the scandium gallium aluminum nitride ScGaAl2N4 (space group P-42m, tetragonal) was studied in WC, where its frequency of the lowest Γ-point optical mode (negative values denote imaginary frequencies) equals 205.7 cm-1. Within r2SCAN+rVV10, CoGe2I6 (space group C2/m, monoclinic) is found to have a frequency of the lowest Γ-point optical mode (negative values denote imaginary frequencies) of 34.00 cm-1. Within PET-OMAD-S+D3(BJ) (machine-learned potential), BeHg4Se5 (space group I-4) is found to have a frequency of the lowest Γ-point optical mode (negative values denote imaginary frequencies) of 23.78 cm-1. Within PBEsol, GaPS2Se2 (space group C2, monoclinic) (at the lattice parameters of InPS2Se2) is found to have a frequency of the lowest Γ-point optical mode (negative values denote imaginary frequencies) of 50.79 cm-1, an average high-frequency dielectric constant of 6.305 and a mean long-wavelength refractive index of 2.511. CdHgSTe (space group Pmm2) was studied in PBEsol, where its frequency of the lowest Γ-point optical mode (negative values denote imaginary frequencies) equals 13.25 cm-1. fergusonite LuNbO4 (space group C2/c) (+2% biaxial strain in the (001) plane) was studied in PBEsol, where its frequency of the lowest Γ-point optical mode (negative values denote imaginary frequencies) equals 99.79 cm-1. Within HSE06, Cu3Al intermetallic (space group I4/mmm, tetragonal) (at the lattice parameters of Co3Al) is found to have a frequency of the lowest Γ-point optical mode (negative values denote imaginary frequencies) of 170.8 cm-1. Within AM05, the calcium aluminum oxide Ca3AlO (space group Pm-3m, cubic) is found to have a frequency of the lowest Γ-point optical mode (negative values denote imaginary frequencies) of 147.1 cm-1. HgGa4P4S (space group R3m, rhombohedral) was studied in r2SCAN, where its frequency of the lowest Γ-point optical mode (negative values denote imaginary frequencies) equals 28.36 cm-1. Within r2SCAN, GaN (space group R3m) (+1.6% biaxial strain in the (0001) plane) is found to have a frequency of the lowest Γ-point optical mode (negative values denote imaginary frequencies) of 91.10 cm-1, an average high-frequency dielectric constant of 5.605 and a mean long-wavelength refractive index of 2.367. As measured, unstrained GaN (P63mc) has a refractive index of 2.32 (at 1550 nm). As measured, unstrained GaN (wurtzite, P63mc) has an electronic permittivity of 5.35 (high-frequency). Within PET-OMAD-S (machine-learned potential), K2ZnS2 (space group Ibam) is found to have a frequency of the lowest Γ-point optical mode (negative values denote imaginary frequencies) of 85.27 cm-1. Within rev-vdW-DF2, CTe2 (space group Pa-3) (at 6 GPa) (remark: doubtful: the differences between the cells may be largely numerical noise or rounding) is found to have a frequency of the lowest Γ-point optical mode (negative values denote imaginary frequencies) of 14.92 cm-1.